Relaxed structures from a DFT study of Y on Ge's site in Ge4Se3S (P-1)

They can include metastable forms and reference structures, such as a clean host or a free molecule. Learned potentials proposed many of the starting structures, and made any amorphous part.

A periodic cell (Ge31S8Se24Y, charge +1), relaxed in r2SCAN+rVV10 with forces of up to 0.15 eV/Å left:
64
Lattice="-11.7588 0.0165 -0.0215 3.5389 -2.9523 -10.8487 -3.7098 -11.5476 0.0072" pbc="T T T"
Y -11.445 -13.679 -9.988
Ge -5.896 -13.383 -9.555
Ge -7.027 -7.585 -9.584
Ge -1.09 -7.688 -9.509
Ge -3.419 -10.575 -9.438
Ge -9.272 -10.501 -9.427
Ge -4.562 -4.765 -9.383
Ge 1.293 -4.846 -9.425
Se -2.499 -13.877 -9.315
Se 0.007 -10.923 -9.28
Se -8.465 -13.769 -9.176
Se -5.953 -10.874 -9.218
Se -3.584 -8.05 -9.215
Se -9.482 -7.979 -9.226
Se -1.22 -5.165 -9.213
Se -7.101 -5.017 -9.154
S -2.935 -10.977 -7.09
Se -6.545 -7.94 -7.072
Se -7.654 -2.173 -7.077
Se -1.734 -2.209 -7.072
S -8.878 -10.853 -7.032
Se -0.645 -8.03 -7.018
S -10.032 -5.113 -7.045
S -4.106 -5.141 -7.034
Ge -2.88 -13.393 -6.837
Ge -12.301 -10.58 -6.827
Ge -6.489 -10.482 -6.73
Ge -4.033 -7.565 -6.73
Ge -9.906 -7.532 -6.709
Ge -1.714 -4.746 -6.735
Ge -8.883 -13.264 -6.631
Ge -7.662 -4.673 -6.614
Ge 0.436 -3.964 -4.168
Ge -8.968 -1.165 -4.23
Ge -10.19 -9.739 -4.148
Ge -4.366 -9.709 -4.071
Ge -7.887 -6.96 -4.11
Ge -2.035 -6.892 -4.13
Ge -5.45 -4.004 -4.129
Ge -3.166 -1.171 -4.148
Se -4.327 -12.272 -3.859
Se -10.183 -12.28 -3.825
S -1.968 -9.335 -3.779
Se -11.276 -6.475 -3.832
Se -5.381 -6.54 -3.779
S -8.939 -3.561 -3.825
S -3.074 -3.578 -3.796
S -7.816 -9.37 -3.73
Se -11.869 -3.544 -1.656
Se -9.44 -0.667 -1.658
Se -10.77 -9.33 -1.634
Se -8.345 -6.445 -1.622
Se -2.443 -6.446 -1.621
Se -5.975 -3.609 -1.637
Se -3.541 -0.722 -1.633
Ge -13.229 -9.67 -1.52
Se -4.823 -9.397 -1.546
Ge -0.199 -1.1 -1.457
Ge -8.492 -3.916 -1.429
Ge -2.642 -3.914 -1.405
Ge -7.369 -9.753 -1.333
Ge -10.837 -6.788 -1.318
Ge -6.045 -1.094 -1.309
Ge -4.919 -6.829 -1.241

A periodic cell (Ge31S8Se24Y, charge +1), relaxed in r2SCAN+rVV10 with forces of up to 0.16 eV/Å left:
64
Lattice="-11.7588 0.0165 -0.0215 3.5389 -2.9523 -10.8487 -3.7098 -11.5476 0.0072" pbc="T T T"
Ge -11.851 -13.323 -9.689
Ge -5.903 -13.406 -9.478
Ge -9.417 -10.49 -9.536
Ge -6.975 -7.596 -9.545
Ge 1.337 -4.781 -9.46
Ge -1.028 -7.726 -9.444
Ge -4.537 -4.777 -9.41
Se -2.56 -13.791 -9.263
Ge -3.417 -10.63 -9.274
Se -9.475 -7.96 -9.267
Se -8.402 -13.783 -9.232
Se -0.142 -10.86 -9.183
Se -3.531 -8.09 -9.187
Se -1.167 -5.175 -9.218
Se -7.057 -5.071 -9.175
Se -5.983 -10.891 -9.112
S -9.045 -10.847 -7.104
S -4.077 -5.156 -7.054
S -9.985 -5.074 -7.092
Se -7.679 -2.093 -7.137
Se -6.533 -7.937 -7.026
Se -1.777 -2.254 -7.003
S -2.988 -11.02 -6.902
Se -0.547 -7.992 -6.929
Ge -8.878 -13.27 -6.762
Ge -6.584 -10.445 -6.656
Ge -4.009 -7.566 -6.73
Ge -9.834 -7.482 -6.742
Ge -1.689 -4.786 -6.74
Ge -7.643 -4.665 -6.683
Ge 0.741 -1.879 -6.727
Y -12.027 -10.77 -6.277
Ge -4.25 -9.894 -4.363
Ge -1.892 -7.011 -4.34
Ge -5.438 -3.969 -4.172
Ge -3.11 -1.225 -4.2
Ge -7.9 -6.84 -4.133
Ge 0.392 -3.971 -4.145
Ge -10.212 -9.575 -4.017
S -1.824 -9.492 -3.964
Ge -9.127 -1.175 -4.021
Se -10.282 -12.178 -3.916
Se -5.386 -6.491 -3.854
Se -4.293 -12.382 -3.833
S -7.88 -9.275 -3.818
Se -11.195 -6.498 -3.85
S -3.06 -3.615 -3.815
S -8.974 -3.517 -3.825
Se -4.819 -9.404 -1.798
Se -2.42 -6.552 -1.751
Se -11.862 -3.608 -1.654
Se -5.983 -3.533 -1.681
Se -3.573 -0.677 -1.702
Se -10.758 -9.305 -1.609
Se -8.325 -6.399 -1.62
Se -9.462 -0.679 -1.608
Ge -13.3 -9.663 -1.547
Ge -7.319 -9.695 -1.432
Ge -4.901 -6.896 -1.368
Ge -2.612 -4.031 -1.435
Ge -8.484 -3.88 -1.42
Ge -6.054 -1.029 -1.35
Ge -10.83 -6.748 -1.32
Ge -0.231 -1.094 -1.3

A periodic cell (Ge31S8Se24Y, charge +1), relaxed in r2SCAN+rVV10 with forces of up to 0.18 eV/Å left:
64
Lattice="-11.7588 0.0165 -0.0215 3.5389 -2.9523 -10.8487 -3.7098 -11.5476 0.0072" pbc="T T T"
Ge -5.943 -13.403 -9.546
Ge -3.506 -10.517 -9.539
Ge -1.108 -7.674 -9.547
Ge -6.975 -7.593 -9.535
Ge -11.735 -13.453 -9.443
Ge -9.277 -10.545 -9.436
Ge 1.353 -4.868 -9.413
Ge -4.556 -4.749 -9.413
Se -2.489 -13.85 -9.225
Se -5.999 -10.879 -9.215
Se -0.065 -10.926 -9.219
Se -9.467 -8.015 -9.236
Se -3.606 -8.007 -9.247
Se -1.169 -5.163 -9.21
Se -8.421 -13.762 -9.139
Se -7.074 -5.074 -9.149
S -3.019 -10.928 -7.132
S -10 -5.149 -7.054
S -8.886 -10.854 -7.046
Se -0.658 -8.036 -7.006
Se -6.539 -7.947 -7.024
S -4.079 -5.139 -7.048
Se -1.715 -2.222 -7.018
Se -7.671 -2.154 -6.913
Ge -2.973 -13.344 -6.836
Ge -0.634 -10.512 -6.842
Ge -6.492 -10.474 -6.709
Ge -9.877 -7.574 -6.721
Ge -4.022 -7.555 -6.728
Ge -1.699 -4.78 -6.719
Ge -8.839 -13.244 -6.611
Ge -7.641 -4.737 -6.624
Y -12.965 -12.406 -4.469
Ge -1.955 -7.04 -4.193
Ge -3.092 -1.212 -4.169
Ge -4.306 -9.781 -4.087
Ge -10.163 -9.67 -4.126
Ge -7.909 -6.903 -4.136
Ge -5.46 -3.952 -4.142
Ge 0.375 -4.019 -4.125
Se -10.143 -12.189 -3.913
Se -5.399 -6.492 -3.858
S -9.039 -3.557 -3.895
Se -4.199 -12.317 -3.78
S -7.79 -9.312 -3.804
Se -11.257 -6.541 -3.835
S -3.065 -3.6 -3.811
S -1.89 -9.536 -3.75
Se -2.448 -6.516 -1.691
Se -6.014 -3.548 -1.678
Se -3.508 -0.705 -1.68
Se -10.705 -9.363 -1.61
Se -4.85 -9.369 -1.628
Se -8.348 -6.416 -1.649
Se -11.852 -3.625 -1.627
Se -9.368 -0.725 -1.597
Ge -8.553 -3.855 -1.528
Ge -7.368 -9.713 -1.443
Ge -4.946 -6.832 -1.374
Ge -2.608 -3.98 -1.431
Ge -6.039 -1.024 -1.418
Ge -13.202 -9.762 -1.331
Ge -10.832 -6.833 -1.314
Ge -0.096 -1.126 -1.23

A periodic cell (Ge71S18Se54Y, charge +1), relaxed in r2SCAN+rVV10:
144
Lattice="7.2487 8.5952 -10.8559 7.1351 8.7137 10.8612 10.3895 -8.62 10.8881" pbc="T T T"
S 5.476 6.377 -7.039
Ge 7.838 6.761 -6.626
Ge 10.366 9.8 -6.63
Ge 7.557 4.613 -4.109
Ge 10.028 7.602 -4.131
Se 4.2 4.993 -3.84
Se 10.083 5.048 -3.845
S 12.418 7.979 -3.796
Se 9.458 7.987 -1.672
Se 4.728 2.147 -1.617
Se 10.6 2.17 -1.626
Se 7.125 5.079 -1.635
Se 12.99 5.08 -1.618
Se 11.938 10.844 -1.631
Ge 6.924 7.65 -1.529
Ge 2.209 1.828 -1.411
Ge 8.087 1.788 -1.434
Ge 13.942 1.848 -1.425
Ge 12.844 7.63 -1.426
Ge 9.399 10.523 -1.415
Ge 11.821 13.383 -1.415
Ge 4.63 4.682 -1.339
Ge 10.476 4.709 -1.343
Ge 11.94 1.055 1.348
Ge 14.326 3.96 1.339
Ge 10.862 6.832 1.348
Ge 16.737 6.83 1.348
Ge 6.04 1.059 1.371
Ge 8.494 3.92 1.428
Ge 13.301 9.694 1.436
Ge 15.659 12.63 1.377
Ge 17.846 1.026 1.466
Se 11.825 3.592 1.63
Se 8.356 6.461 1.622
Se 14.222 6.487 1.621
Se 10.778 9.363 1.632
Se 13.152 12.24 1.646
Se 3.53 0.706 1.712
Se 9.448 0.671 1.653
Se 15.326 0.657 1.65
Se 5.966 3.593 1.651
Se 17.752 3.574 1.657
Se 16.664 9.346 1.677
Se 15.548 15.163 1.731
S 14.786 3.572 3.743
S 4.154 -2.221 3.833
S 10.04 -2.228 3.828
S 3.065 3.605 3.812
S 8.94 3.562 3.805
Se 5.405 6.511 3.849
S 7.865 9.331 3.797
S 13.73 9.328 3.811
Se 10.174 12.248 3.849
Se 6.479 0.719 3.873
Se 12.379 0.699 3.882
Se 11.274 6.487 3.856
Se 17.166 6.454 3.881
Se 16.066 12.256 3.881
Se 18.192 0.733 4
Ge 14.823 1.144 4.028
Ge 17.171 3.973 4.032
Ge 8.992 1.144 4.138
Ge 11.323 3.941 4.132
Ge 5.463 3.967 4.144
Ge 7.934 6.91 4.116
Ge 13.793 6.902 4.125
Ge 10.248 9.696 4.126
Ge 12.691 12.655 4.142
Ge 12.426 -1.896 4.158
Ge 6.538 -1.84 4.154
Ge 16.106 9.715 4.161
Y 16.616 2.029 6.408
Ge 6.19 -3.966 6.747
Ge 8.652 -1.018 6.742
Ge 11.021 1.729 6.712
Ge 5.136 1.814 6.737
Ge 15.878 7.495 6.705
Ge 18.265 10.536 6.747
Ge 12.074 -4.017 6.779
Ge 14.491 -1.087 6.764
Ge 13.509 4.728 6.784
Ge 7.62 4.774 6.75
Ge 19.421 4.816 6.773
Ge 9.938 7.566 6.755
Ge 12.389 10.512 6.75
Se 8.715 -3.565 7.017
S 16.837 -0.656 7.002
Se 7.676 2.217 7.008
Se 19.408 2.297 6.982
Se 6.589 7.993 7.024
Se 12.462 7.961 7.018
Se 18.356 7.979 7.029
S 11.049 -0.664 7.075
Se 13.626 2.179 7.07
S 15.926 4.97 7.088
S 10.007 5.142 7.066
S 21.797 5.165 7.106
S 14.774 10.894 7.067
S 20.648 10.919 7.073
Se 8.132 -0.659 9.231
Se 10.617 2.216 9.21
Se 7.098 5.117 9.244
Se 15.399 7.95 9.197
Se 9.219 -6.428 9.259
Se 11.624 -3.544 9.265
Se 14.015 -0.713 9.269
Se 16.497 2.184 9.255
Se 12.979 5.083 9.253
Se 18.865 5.113 9.269
Se 9.504 8.003 9.255
Se 21.243 8.021 9.272
Ge 10.446 4.757 9.431
Ge 9.113 -3.895 9.513
Ge 11.485 -1.002 9.459
Ge 8.093 1.873 9.505
Ge 16.357 4.698 9.52
Ge 6.996 7.647 9.523
Ge 12.888 7.621 9.519
Ge 18.734 7.643 9.545
Ge 14.017 1.815 9.627
Ge 15.391 -1.786 12.228
Ge 14.298 3.992 12.238
Ge 20.171 3.97 12.226
Ge 13.06 -4.686 12.322
Ge 11.945 1.08 12.324
Ge 17.82 1.07 12.31
Ge 16.729 6.838 12.32
Ge 22.605 6.793 12.334
Ge 10.821 6.884 12.34
Se 12.877 -2.15 12.514
Se 15.29 0.745 12.522
Se 11.789 3.621 12.512
Se 17.666 3.613 12.516
Se 14.204 6.526 12.525
Se 20.082 6.508 12.524
S 12.383 0.709 14.69
Se 14.699 3.653 14.738
Ge 12.483 -1.712 15.013
Ge 14.77 1.103 15.016
Ge 11.351 4.067 15.007
Ge 17.226 4.056 15.011
Ge 14.462 -1.018 17.64
Ge 16.903 1.921 17.635
S 19.284 2.283 17.969

A periodic cell (Ge31S8Se24Y, charge +1), relaxed in HSE06:
64
Lattice="-11.7588 0.0165 -0.0215 3.5389 -2.9523 -10.8487 -3.7098 -11.5476 0.0072" pbc="T T T"
Ge -5.939 -13.396 -9.536
Ge -3.511 -10.509 -9.536
Ge -1.113 -7.668 -9.542
Ge -6.98 -7.587 -9.533
Ge -11.74 -13.436 -9.434
Ge -9.283 -10.538 -9.434
Ge 1.352 -4.857 -9.413
Ge -4.559 -4.745 -9.421
Se -2.485 -13.841 -9.215
Se -6.005 -10.873 -9.215
Se -0.069 -10.915 -9.211
Se -9.47 -8.009 -9.228
Se -3.609 -7.999 -9.245
Se -1.168 -5.156 -9.203
Se -7.077 -5.064 -9.155
Se -8.417 -13.761 -9.136
S -8.883 -10.851 -7.055
S -3.031 -10.92 -7.139
S -10.006 -5.157 -7.065
S -4.074 -5.138 -7.064
Se -0.666 -8.035 -7.004
Se -6.551 -7.948 -7.026
Se -1.72 -2.223 -7.009
Se -7.681 -2.157 -6.906
Ge -2.991 -13.324 -6.843
Ge -0.657 -10.504 -6.844
Ge -6.496 -10.474 -6.717
Ge -9.882 -7.572 -6.718
Ge -4.032 -7.547 -6.735
Ge -1.7 -4.784 -6.72
Ge -8.848 -13.234 -6.622
Ge -7.651 -4.742 -6.643
Y -12.94 -12.426 -4.444
Ge -1.943 -7.05 -4.18
Ge -3.086 -1.214 -4.158
Ge -4.3 -9.787 -4.076
Ge -10.159 -9.679 -4.114
Ge -7.9 -6.908 -4.122
Ge -5.455 -3.959 -4.134
Ge 0.391 -4.018 -4.12
Se -10.136 -12.196 -3.925
Se -5.39 -6.496 -3.856
S -9.031 -3.554 -3.9
Se -4.182 -12.318 -3.782
S -7.792 -9.31 -3.796
Se -11.245 -6.538 -3.838
S -3.067 -3.596 -3.799
S -1.893 -9.536 -3.744
Se -2.453 -6.524 -1.692
Se -6.014 -3.555 -1.679
Se -3.502 -0.708 -1.675
Se -10.709 -9.375 -1.61
Se -4.842 -9.378 -1.621
Se -8.351 -6.421 -1.644
Se -11.848 -3.62 -1.635
Se -9.367 -0.731 -1.615
Ge -8.552 -3.864 -1.541
Ge -7.361 -9.718 -1.446
Ge -4.947 -6.845 -1.375
Ge -2.602 -3.984 -1.43
Ge -6.036 -1.032 -1.434
Ge -13.205 -9.775 -1.342
Ge -10.83 -6.845 -1.323
Ge -0.088 -1.12 -1.243

A periodic cell (Ge31S8Se24Y, net moment 1 μB), relaxed in HSE06:
64
Lattice="-11.7588 0.0165 -0.0215 3.5389 -2.9523 -10.8487 -3.7098 -11.5476 0.0072" pbc="T T T"
Ge -3.52 -10.502 -9.558
Ge -1.118 -7.672 -9.552
Ge -5.936 -13.395 -9.55
Ge -6.984 -7.589 -9.544
Ge -11.738 -13.439 -9.444
Ge -9.286 -10.533 -9.45
Ge 1.353 -4.856 -9.426
Ge -4.562 -4.747 -9.422
Se -3.617 -7.99 -9.252
Se -2.485 -13.836 -9.211
Se -6.015 -10.869 -9.223
Se -0.071 -10.917 -9.211
Se -9.475 -7.999 -9.225
Se -1.167 -5.162 -9.213
Se -7.085 -5.063 -9.153
Se -8.414 -13.757 -9.147
S -3.042 -10.904 -7.152
S -8.885 -10.848 -7.059
S -10.014 -5.14 -7.061
S -4.075 -5.131 -7.06
Se -0.676 -8.03 -7
Se -6.552 -7.944 -7.028
Se -1.721 -2.221 -7.005
Se -7.682 -2.15 -6.905
Ge -2.988 -13.313 -6.829
Ge -0.676 -10.506 -6.838
Ge -6.495 -10.476 -6.713
Ge -9.889 -7.563 -6.704
Ge -4.033 -7.546 -6.731
Ge -1.695 -4.784 -6.715
Ge -8.847 -13.229 -6.617
Ge -7.658 -4.741 -6.639
Y -12.928 -12.438 -4.449
Ge -1.941 -7.051 -4.192
Ge -3.092 -1.219 -4.161
Ge -4.284 -9.797 -4.093
Ge -10.164 -9.681 -4.126
Ge -7.893 -6.905 -4.133
Ge -5.446 -3.957 -4.137
Ge 0.383 -4.023 -4.124
Se -10.113 -12.201 -3.921
Se -5.38 -6.5 -3.863
S -9.043 -3.565 -3.891
Se -4.169 -12.331 -3.792
S -7.8 -9.302 -3.792
Se -11.243 -6.553 -3.847
S -3.062 -3.606 -3.793
S -1.885 -9.557 -3.747
Se -2.446 -6.529 -1.687
Se -6.013 -3.552 -1.679
Se -3.498 -0.708 -1.669
Se -10.7 -9.374 -1.611
Se -4.848 -9.375 -1.629
Se -8.347 -6.427 -1.641
Se -11.853 -3.617 -1.628
Se -9.356 -0.746 -1.597
Ge -8.554 -3.865 -1.521
Ge -7.368 -9.712 -1.43
Ge -4.941 -6.845 -1.369
Ge -2.606 -3.989 -1.408
Ge -6.028 -1.025 -1.415
Ge -13.194 -9.78 -1.328
Ge -10.828 -6.843 -1.315
Ge -0.088 -1.119 -1.24

A periodic cell (Ge31S8Se24Y, charge +1), relaxed in DD-RSH-CAM:
64
Lattice="-11.7588 0.0165 -0.0215 3.5389 -2.9523 -10.8487 -3.7098 -11.5476 0.0072" pbc="T T T"
Ge -1.114 -7.668 -9.553
Ge -5.943 -13.398 -9.549
Ge -3.508 -10.512 -9.542
Ge -6.982 -7.588 -9.544
Ge -11.74 -13.438 -9.443
Ge -9.278 -10.541 -9.438
Ge 1.355 -4.861 -9.417
Ge -4.557 -4.747 -9.425
Se -2.488 -13.843 -9.22
Se -6.005 -10.873 -9.216
Se -0.068 -10.913 -9.219
Se -9.473 -8.009 -9.227
Se -3.611 -7.999 -9.245
Se -1.169 -5.154 -9.204
Se -7.079 -5.062 -9.155
Se -8.422 -13.761 -9.135
S -3.031 -10.921 -7.136
S -8.884 -10.85 -7.051
S -10.008 -5.155 -7.061
S -4.076 -5.137 -7.059
Se -0.669 -8.03 -7.004
Se -6.553 -7.945 -7.026
Se -1.725 -2.221 -7.009
Se -7.686 -2.152 -6.904
Ge -2.992 -13.327 -6.84
Ge -0.654 -10.503 -6.843
Ge -6.497 -10.474 -6.707
Ge -9.882 -7.57 -6.706
Ge -4.032 -7.546 -6.725
Ge -1.701 -4.783 -6.711
Ge -8.851 -13.233 -6.608
Ge -7.652 -4.74 -6.631
Y -12.941 -12.425 -4.443
Ge -1.942 -7.054 -4.195
Ge -3.086 -1.215 -4.17
Ge -4.3 -9.787 -4.085
Ge -10.161 -9.68 -4.123
Ge -7.9 -6.908 -4.133
Ge -5.454 -3.958 -4.142
Ge 0.395 -4.016 -4.129
Se -10.136 -12.202 -3.924
Se -5.387 -6.499 -3.857
S -9.027 -3.551 -3.903
Se -4.179 -12.322 -3.781
S -7.793 -9.311 -3.801
Se -11.24 -6.539 -3.837
S -3.065 -3.597 -3.803
S -1.893 -9.54 -3.746
Se -2.451 -6.524 -1.695
Se -6.011 -3.557 -1.676
Se -3.499 -0.708 -1.676
Se -10.708 -9.377 -1.609
Se -4.842 -9.379 -1.62
Se -8.347 -6.42 -1.645
Se -11.846 -3.622 -1.633
Se -9.363 -0.732 -1.612
Ge -8.553 -3.86 -1.537
Ge -7.365 -9.714 -1.443
Ge -4.946 -6.843 -1.366
Ge -2.604 -3.982 -1.426
Ge -6.034 -1.031 -1.424
Ge -13.208 -9.773 -1.336
Ge -10.829 -6.843 -1.312
Ge -0.088 -1.12 -1.23

A periodic cell (Ge31S8Se24Y, net moment 1 μB), relaxed in DD-RSH-CAM:
64
Lattice="-11.7588 0.0165 -0.0215 3.5389 -2.9523 -10.8487 -3.7098 -11.5476 0.0072" pbc="T T T"
Ge -5.94 -13.395 -9.562
Ge -3.519 -10.503 -9.565
Ge -1.119 -7.669 -9.563
Ge -6.986 -7.588 -9.556
Ge -11.739 -13.44 -9.452
Ge -9.283 -10.535 -9.454
Ge 1.356 -4.86 -9.43
Ge -4.561 -4.749 -9.425
Se -3.62 -7.99 -9.251
Se -2.489 -13.837 -9.214
Se -6.016 -10.868 -9.223
Se -0.072 -10.914 -9.217
Se -9.478 -7.998 -9.223
Se -1.168 -5.158 -9.213
Se -7.088 -5.06 -9.153
Se -8.419 -13.757 -9.145
S -3.042 -10.903 -7.151
S -8.886 -10.845 -7.055
S -10.016 -5.137 -7.056
S -4.076 -5.129 -7.054
Se -0.679 -8.027 -6.999
Se -6.555 -7.942 -7.028
Se -1.724 -2.219 -7.005
Se -7.687 -2.145 -6.902
Ge -2.988 -13.313 -6.824
Ge -0.673 -10.505 -6.835
Ge -6.496 -10.475 -6.702
Ge -9.89 -7.559 -6.69
Ge -4.034 -7.544 -6.72
Ge -1.696 -4.783 -6.705
Ge -8.85 -13.226 -6.603
Ge -7.66 -4.738 -6.627
Y -12.926 -12.439 -4.448
Ge -1.939 -7.056 -4.207
Ge -3.091 -1.221 -4.174
Ge -4.283 -9.799 -4.1
Ge -10.167 -9.683 -4.138
Ge -7.893 -6.907 -4.144
Ge -5.444 -3.956 -4.145
Ge 0.386 -4.023 -4.134
Se -10.113 -12.206 -3.92
Se -5.377 -6.502 -3.865
S -9.039 -3.564 -3.895
Se -4.166 -12.336 -3.79
S -7.802 -9.304 -3.798
Se -11.238 -6.555 -3.846
S -3.06 -3.609 -3.798
S -1.884 -9.561 -3.749
Se -2.443 -6.531 -1.69
Se -6.011 -3.555 -1.677
Se -3.495 -0.708 -1.671
Se -10.7 -9.377 -1.61
Se -4.849 -9.377 -1.628
Se -8.343 -6.426 -1.641
Se -11.851 -3.618 -1.626
Se -9.352 -0.749 -1.597
Ge -8.555 -3.862 -1.518
Ge -7.371 -9.71 -1.427
Ge -4.939 -6.845 -1.361
Ge -2.607 -3.988 -1.404
Ge -6.025 -1.027 -1.404
Ge -13.197 -9.78 -1.322
Ge -10.825 -6.842 -1.304
Ge -0.087 -1.12 -1.226
